Computed values

With r²SCAN+rVV10, we obtain for the etch step (*O)2SiF2 + H2O(g) → (*O)SiF2(OH) + *OH (H2O breaking the Si-O back bond; once the site has reacted with 1 HF) on non-crystalline SiO2 with free OH at an areal density of 1.4 nm⁻² (at the Si that starts bonded to F at 1.58, F at 1.58, O at 1.59 and O at 1.60 Å, whose 1.60 Å bond breaks, 1.45 nm² cell) (remark: one patch of a glass that a learned potential made; one site of one small amorphous model; the surface is metastable, as it has a lower form) an out-of-plane dipole change per cell with the reaction products still adsorbed (relative to the surface before reaction, positive outwards) of 0.07 e Å.